Computed values

ScAgZn2 (F-43m); HISS; bulk modulus K: 89 GPa